DFT (PBEsol) predicts that a free-standing 2D crystal of SnGeBi₄Te₈ (+2.4% biaxial strain in its plane) has a mean electron effective mass of 0.10 m_e.
DFT-LDA gives Mo₄SSe₇ [P3m1] (+1% biaxial strain in the (0001) plane) a mean electron effective mass of 0.69 m_e.
PW91 predicts that InGaAl2SbAs3 [Amm2] has a mean electron effective mass of 0.06 m_e.
r2SCAN meta-GGA predicts that YAl3O6 [C2/m] (-3.6% biaxial strain in the (001) plane, other dimensions held) has a mean electron effective mass of 0.44 m_e.
rSCAN gives Pb₄SSeTe₂ [Pm] a mean electron effective mass of 0.17 m_e.
DFT (PBEsol) gives Rb₂AgI₃ [P3̄m1] (on the lattice of K2AgI3) a mean electron effective mass of 0.28 m_e.
mBJ predicts that HfRu₂TiO₈ [P4mm] has a mean electron effective mass of 0.90 m_e.
DFT (PBEsol) predicts that Mg2PBr [P-6m2] (+1.5% shear strain between [1-100] and [11-20]) (remark: doubtful: differences from other cells or methods may come from unequal k-meshes, smearings or other settings) has a mean electron effective mass of 0.23 m_e.